Calculated properties

At the PBEsol on HSE06 geometries level, the B_N defect in zinc-blende boron nitride (charge +3, spin 1/2, about C1 symmetry, nucleus: B with 4 N at 1.54 to 1.55 Å, 3.53 Å from the atom with the most spin) (remark: this charge is never the stable one) shows an isotropic ¹¹B hyperfine coupling a of 14.9 MHz, an axial ¹¹B hyperfine coupling b (A∥ = a + 2b) of 4.02 MHz, a quadrupole coupling eQVzz/h of ¹¹B of 0.61 MHz and a net spin on the atom (in its Voronoi cell) of 0.030 electrons.